Simulation summary

- LuCu5 (F-43m): GGA-PBEsol lowest optical phonon at the zone centre (negative if imaginary) 105.3 cm⁻¹